With r2SCAN+rVV10, we obtain for tetragonal K<sub>2</sub>PdAt<sub>4</sub> (P4/mmm) a m<sub>h</sub>* (ab plane) of 0.43 m_0 and a c-axis hole mass m<sub>h</sub>,c of 4.0 m_0.

With r2SCAN, we obtain for monoclinic LiRu<sub>3</sub>O<sub>8</sub> (P2<sub>1</sub>/c) a b-axis hole effective mass of 1.4 m_0, a hole band mass in a direction inclined at 10° to [001] of 2.5 m_0 and a hole effective mass at 10 degrees from the direction perpendicular to the bc plane of 3.4 m_0.

With r2SCAN, we obtain for Sr2ScSbO6 (C2/m) a b-axis hole effective mass of 1.3 m_0, a c-axis hole mass m<sub>h</sub>,c of 1.5 m_0 and an effective hole mass m<sub>h</sub> along the reciprocal axis a* of 9.5 m_0.

With r2SCAN, we obtain for monoclinic K<sub>3</sub>NbO<sub>3</sub>S (P2<sub>1</sub>/m) a b-axis hole effective mass of 6.5 m_0 and a hole effective mass along a of 16 m_0.